Calculated properties

With rev-vdW-DF2, we obtain for CO2/Mo(111) a smallest bond length between O of the adsorbate and Mo of the surface of 2.08 Å, a smallest bond length between C of the adsorbate and Mo of the surface of 2.16 Å and an internal O-C bond length of the adsorbate of 1.30 Å.
Calculations on iPrOH adsorbed on bare β-Mo2N(001) (coverage 0.69 per nm², intact) with rev-vdW-DF2 (remark: the surface is metastable, as it has a lower form) yield a shortest O_ads–Mo_surf bond distance of 2.27 Å.